CoCu(11-20) slab (P-6m2, no. 187), 8.6 Å slab | PBEsol | average nearest-neighbor distance: 2.367 Å | extent of the slab's atomic coordinates along the surface normal: 7.375 Å | minimum atomic pair distance r_min: 2.276 Å
VO2(B) (C2/m) | PBE | mean V–neighbor distance (5 nearest neighbors): 1.900 Å
MgZn2Cd3O6 (Cm, no. 8) | SevenNet-0 (machine-learned potential) | isotropic shear modulus μ (Hill approximation): 28.21 GPa | Hill-averaged Young's modulus: 77.85 GPa | highest Γ-point phonon frequency of the simulation cell: 519.9 cm^-1 | mixing enthalpy with respect to P31m MgZn5O6 and P31m MgCd5O6: 3.255 meV atom⁻¹
ordered Bi2S1.5Te1.5(010) slab (Cm, no. 8), 4.2 Å slab | PBEsol | surface energy: 0.29 J m-2